Gd3NbO7(010) [Cmcm] with a ZrO2(100) [Pca2_1] overlayer by r2SCAN+rVV10 with HSE06 band edges (remark: 4f levels left out) → valence band offset of ZrO2 with respect to Gd3NbO7 -1.41 eV, conduction band offset of ZrO2 with respect to Gd3NbO7 -0.169 eV
Cu3TaS4(100) [P-43m] with a Bi2Ti4O11(100) [C2/c] overlayer by r2SCAN+rVV10 with HSE06 band edges → valence band offset of Bi2Ti4O11 with respect to Cu3TaS4 -1.98 eV, conduction band offset of Bi2Ti4O11 with respect to Cu3TaS4 -1.27 eV